HSE06+D3(BJ) run on Pt3SeS3Te2 (space group No. 156), P3m1 configuration, 0% heteroatomic pairs (remark: doubtful: it includes the strain energy of another functional's geometry) finished: total energy minus that of the P3m1 configuration in which 33% of pairs are unlike = 11.20 meV atom⁻¹